InGa3As2Sb2 (P3m1, trigonal), neutral antimony-on-arsenic antisite defect (Sb_As) (next to 3 Ga and 1 In), biaxially strained by +1.6% in the (0001) plane, cell of 32 atoms by DFT-HSE06 => computed electronic gap between occupied and empty levels 0.000 eV
Ta2TiC3 (Immm, orthorhombic) by DFT-PBE => DOS near E_F (about ±0.4 eV) 0.300 states/eV per atom
As, sheet, under +2% of biaxial strain in its plane by DFT (LDA) => computed electronic gap between occupied and empty levels 0.020 eV
zirconium carbosulfide MAX phase, nitrogen dopant on a carbon site (N_C), on 1 of 8 sublattice sites by DFT-PBE (remark: doubtful: it includes the strain energy of another functional's geometry) => substitution energy -1.5 eV
Hf2S2SeTe (P3m1), I substituting for Te, 1 in 4 by rVV10 => substitution energy -0.4 eV
ZrCuSn2 (P4/nmm), (100) surface, 4.1 Å film by DFT-PBEsol => DOS near E_F (about ±0.2 eV) 0.467 states/eV per atom
HfVO4 (Pmc2_1, orthorhombic) by MACE-MPA-0 (machine-learned potential) => Debye temperature from elastic constants 294.1 K
ordered NbAs1.5P0.5 (Cm, monoclinic) by DFT-HSE06 => computed electronic band gap 0.0 eV
ordered Zr0.5Ti0.5Si (P2_1/m, monoclinic), (100)-oriented surface, film 5.1 angstroms in thickness by DFT-PBEsol => electron work function 3.8 eV
palladium monosilicide (P4/nmm, tetragonal) by DFT (LDA) => computed electronic band gap 0.0 eV [lab value: PdSi (B31, Pnma): band gap = 0 eV (a metal, no gap)]
hafnium indium carbide MAX phase (P6_3/mmc, hexagonal) by DFT-PBE => DOS near E_F (about ±0.2 eV) 0.247 states/eV per atom
arsenic telluride (C2/m, monoclinic), neutral tellurium self-interstitial (Te_i), 30-atom host supercell, Te-rich regime by DFT (LDA) (remark: doubtful: it includes the strain energy of another functional's geometry) => defect formation enthalpy ΔH_f 2.1 eV
GeSiCSn (R3m, rhombohedral), (11-20)-oriented surface, film 7.5 angstroms in thickness by DFT-PBE => electron affinity (EA) 4.3 eV
Li2GaAlO4 (C2/m), (010) surface, 7.2 Å film by DFT-PBE => surface energy per unit area 1.7 J m-2
LiAg3O2 (Ibam, orthorhombic) by r2SCAN+rVV10 => formation energy -0.7 eV atom⁻¹
CoCuSi4 (R-3m), Fe substituting for Co, 1 in 4 by DFT (LDA) (remark: doubtful: it includes the strain energy of another functional's geometry) => substitution energy 0.0 eV